First-principles data

HSE06 gives a neutral Al-on-Mo antisite (Al_Mo) (site 3 of 3) in intermetallic Mo3Cu4Al4 (space group No. 8) (33-atom simulation cell, with respect to the elemental phases) (remark: doubtful: it includes the strain energy of another functional's geometry) a defect formation enthalpy ΔHf of -0.5 eV.

PET-MAD-S 1.6 (machine-learned potential) predicts that a neutral Sr vacancy in Sr2Rh3AgSb4 (space group P-4m2) (30-atom cell, from the pure elements) has a defect formation enthalpy ΔHf of 3.5 eV.

PBEsol gives a neutral Cd-on-Zn antisite (Cd_Zn) (site 2 of 2) in MgCdZnSe3 (magnesium cadmium zinc selenide) (space group No. 156) (48-atom simulation cell, with respect to the elemental phases) a defect formation enthalpy ΔHf of 0.1 eV.

HSE06 gives a neutral N vacancy (site 2 of 3) in Ga6N3P2As (space group Pm) (24-atom cell, from the pure elements) (remark: doubtful: it includes the strain energy of another functional's geometry) a defect formation enthalpy ΔHf of 2.4 eV.

r2SCAN gives the neutral Ge vacancy (V_Ge) in YLuGe2O7 (space group No. 5) (33-atom simulation cell, with respect to the elemental phases) (remark: doubtful: it includes the strain energy of another functional's geometry) a defect formation enthalpy ΔHf of 12.3 eV.

PET-OMat-S (machine-learned potential) predicts that a neutral Zn-on-Mg antisite (Zn_Mg) (next to 1 Ga, 10 Mg and 1 Zn) in intermetallic Mg14ZnGa (space group No. 187) (48-atom simulation cell, with respect to the elemental phases) has a defect formation enthalpy ΔHf of 0.0 eV.

r2SCAN+rVV10 predicts that a neutral Ni-on-Al antisite (site 4 of 4) in Rh2Ni5Al7 (space group P2/m) (28-atom cell, from the pure elements) (remark: doubtful: it includes the strain energy of another functional's geometry) has a defect formation enthalpy ΔHf of 1.7 eV.

MACE-MPA-0 (machine-learned potential) predicts that the neutral Nb vacancy (V_Nb) (site 1 of 5) in Nb5MoC3N3 (space group No. 156) (48-atom simulation cell, with respect to the elemental phases) has a defect formation enthalpy ΔHf of 3.3 eV.

PBEsol predicts that a neutral Cu vacancy in IrRhCuSi (space group F-43m) (32-atom cell, from the pure elements) has a defect formation enthalpy ΔHf of 0.1 eV.

r2SCAN predicts that a neutral Pt vacancy (site 3 of 3) in La2YPt4Ga3 (space group C222) (30-atom cell, from the pure elements) (remark: doubtful: it includes the strain energy of another functional's geometry) has a defect formation enthalpy ΔHf of 2.6 eV.

MACE-MPA-0 (machine-learned potential) gives the neutral Si vacancy (V_Si) in ytterbium rhodium silicide (space group No. 139) (25-atom simulation cell, with respect to the elemental phases) a defect formation enthalpy ΔHf of 2.9 eV.

MACE-MPA-0 (machine-learned potential) gives a neutral Hg-on-Cd antisite (Hg_Cd) (next to 4 Te) in Cd4HgSeTe4 (space group No. 8) (30-atom simulation cell, with respect to the elemental phases) a defect formation enthalpy ΔHf of 0.6 eV.

r2SCAN gives a neutral C interstitial in Hf2Zr2Al3 (space group Cmmm) (28-atom cell, from the pure elements) a defect formation enthalpy ΔHf of 1.2 eV.

PBEsol predicts that the neutral Zr vacancy (V_Zr) in Zr2PtGe2 (zirconium platinum germanide) (space group No. 127) (30-atom simulation cell, with respect to the elemental phases) has a defect formation enthalpy ΔHf of 2.1 eV.

SevenNet-0 (machine-learned potential) gives the neutral P vacancy (V_P) in Ba5SbP2 (space group No. 69) (32-atom simulation cell, with respect to the elemental phases) a defect formation enthalpy ΔHf of 2.4 eV.

vdW-DF3-opt1 predicts that the neutral Y vacancy (V_Y) (14-fold site) in intermetallic Y6NiIn2 (space group No. 189) (27-atom simulation cell, with respect to the elemental phases) (remark: doubtful: it includes the strain energy of another functional's geometry) has a defect formation enthalpy ΔHf of 2.2 eV.

HSE06 gives the neutral Al vacancy (V_Al) (next to 3 As and 1 Sb) in In5Al2As4Sb3 (space group No. 8) (28-atom simulation cell, with respect to the elemental phases) (remark: doubtful: it includes the strain energy of another functional's geometry) a defect formation enthalpy ΔHf of 3.7 eV.

PBEsol predicts that the neutral N vacancy (V_N) in Sr2PtAuN (strontium platinum gold nitride) (space group No. 123) (30-atom simulation cell, with respect to the elemental phases) has a defect formation enthalpy ΔHf of 2.0 eV.

HSE06 gives the neutral Ni vacancy (V_Ni) (next to 6 Au and 6 Ni) in intermetallic Ni7Au2 (space group No. 162) (Au-rich limit, 27-atom supercell) (remark: doubtful: it includes the strain energy of another functional's geometry) a defect formation enthalpy ΔHf of 1.0 eV.

r2SCAN+SOC gives the neutral Ta vacancy (V_Ta) (site 3 of 4) in Zr3Ta4C7 (zirconium tantalum carbide) (space group No. 1) (42-atom simulation cell, with respect to the elemental phases) (remark: doubtful: it includes the strain energy of another functional's geometry) a defect formation enthalpy ΔHf of 5.5 eV.

GAM predicts that a neutral P-on-Ga antisite (P_Ga) (site 5 of 8) in ordered GaP0.375As0.625 (space group No. 160) (48-atom simulation cell, with respect to the elemental phases) (remark: doubtful: it includes the strain energy of another functional's geometry) has a defect formation enthalpy ΔHf of 3.0 eV.

PET-OMAD-S (machine-learned potential) predicts that a neutral Se vacancy in a sheet of SbSe2 (48-atom cell, Se-rich) has a defect formation enthalpy ΔHf of 0.2 eV.

LDA predicts that a neutral C interstitial (C_i) in TiVCSi (space group No. 25) (32-atom simulation cell, with respect to the elemental phases) (remark: doubtful: it includes the strain energy of another functional's geometry) has a defect formation enthalpy ΔHf of 0.0 eV.

SevenNet-l3i5 (machine-learned potential) predicts that a neutral Br-on-Ag antisite (Br_Ag) (4-fold site) in CsAgBr2Cl (space group No. 139) (30-atom simulation cell, with respect to the elemental phases) has a defect formation enthalpy ΔHf of 0.9 eV.

HSE06+D3(BJ) predicts that a neutral S vacancy (next to 1 Hf and 2 Zr) in HfZr3S4Se4 (space group P3m1) (36-atom cell, from the pure elements) (remark: doubtful: it includes the strain energy of another functional's geometry) has a defect formation enthalpy ΔHf of 4.4 eV.

PBEsol predicts that a neutral H interstitial in YAg6Al4 (space group P-6m2) (33-atom cell, from the pure elements) has a defect formation enthalpy ΔHf of 0.4 eV.

PBEsol predicts that the neutral Mg vacancy (V_Mg) (site 1 of 3) in Mg6CrMnO8 (magnesium chromium manganese oxide) (space group No. 123) (32-atom simulation cell, with respect to the elemental phases) has a defect formation enthalpy ΔHf of 1.5 eV.

HSE06 predicts that a neutral Sn-on-Ca antisite in CaZn2Sn2 (space group P4/nmm) (30-atom cell, from the pure elements) (remark: doubtful: it includes the strain energy of another functional's geometry) has a defect formation enthalpy ΔHf of 2.6 eV.

LDA predicts that a neutral interstitial O atom (O_i) in rubidium hexafluorobismuthate (space group No. 148) (24-atom simulation cell, with respect to the elemental phases) (remark: doubtful: it includes the strain energy of another functional's geometry) has a defect formation enthalpy ΔHf of 1.6 eV.

PBEsol predicts that a neutral Al vacancy (site 2 of 7) in Al7As2Sb5 (space group Cm) (42-atom cell, from the pure elements) has a defect formation enthalpy ΔHf of 2.6 eV.

MACE-MPA-0 (machine-learned potential) gives a neutral Ta-on-Nb antisite (Ta_Nb) (site 3 of 3) in intermetallic Ta8Nb5 (space group No. 2) (Ta-rich limit, 26-atom supercell) a defect formation enthalpy ΔHf of 0.0 eV.

r2SCAN predicts that the neutral N vacancy (V_N) (site 2 of 3) in Hf5MoN6 (hafnium molybdenum nitride) (space group No. 187) (48-atom simulation cell, with respect to the elemental phases) (remark: doubtful) has a defect formation enthalpy ΔHf of 3.7 eV.